[HSE06] B4 zinc oxide, N–N defect pair (NO–NO), charge -1, spin 1/2, about Cs symmetry, nucleus: Zn with 1 N at 1.93 Å and 3 O at 2.00 to 2.02 Å, 1.93 Å from the atom with the most spin (remark: the isotropic part lacks core polarization): principal ⁶⁷Zn hyperfine value (smallest in size) = -14.2 MHz, principal ⁶⁷Zn hyperfine value (middle in size) = -17.2 MHz, principal ⁶⁷Zn hyperfine value (largest in size) = -18.3 MHz
[HSE06] IGZO (P2/m), Mn replacing Ga (MnGa), Ga and Zn ordered in rows, charge 0, spin 2, about Cs symmetry, nucleus: Zn with 4 O at 1.97 to 2.03 Å, 3.13 Å from the atom with the most spin, mean of 2 alike (remark: the isotropic part lacks core polarization): principal ⁶⁷Zn hyperfine value (smallest in size) = 1.71 MHz, principal ⁶⁷Zn hyperfine value (middle in size) = 1.74 MHz, principal ⁶⁷Zn hyperfine value (largest in size) = 2.26 MHz